Calculated properties

Within DD-RSH-CAM, interstitial H in rutile MgF2 (space group P42/mnm) is found to have a H–F nearest-neighbour bond length for charge +1 of 1.09 Å and a H–Mg nearest-neighbour bond length for charge -1 of 1.88 Å.